Computed values

Zr4BN2 (Cmcm), (001) surface, ending in half a plane of ZrB over Zr; r²SCAN; outward shift δz of outer B atoms with respect to mid-slab: -0.59 Å; outward shift δz of outer Zr atoms with respect to mid-slab: -0.11 Å
GaAl4P5 (#44), Si(Al) defect, site 4d at 0 0.4 0; r²SCAN with HSE06 band edges; (+/0) level relative to the valence band maximum: 2.23 eV; (+/0) level's depth below the conduction band minimum: 0.05 eV